Calculated properties

compound & symmetry & system & theory & result \\
\hline
Sr$_{3}$PbS$_{4}$ & Pmmm & - & QSGW & calculated band gap 3.66 eV \\
Ta$_{2}$Ti$_{2}$GeSi & P4mm & on the lattice of Zr2Ti2GeSi & WC & DOS within ~0.2 eV of E$_{F}$ 0.772 states/eV per atom \\